Zr$_2$LaNaO$_6$ (Amm2, #38) by GGA-PBEsol -> lowest zone-centre optic mode frequency (negative when imaginary) -64.94 cm-1
SnGeSi$_2$O$_8$ (Pmmm, #47) by rigid-ion Morse (force field) -> lowest zone-centre optic mode frequency (negative when imaginary) -141.4 cm-1
Zr$_2$FeNaO$_6$ (Amm2, #38) by PET-OMat-S (machine-learned potential) (remark: not the ground state) -> lowest zone-centre optic mode frequency (negative when imaginary) -77.84 cm-1
CuLuNCl (P3m1, #156) by PET-OMat-S (machine-learned potential) -> lowest zone-centre optic mode frequency (negative when imaginary) -83.56 cm-1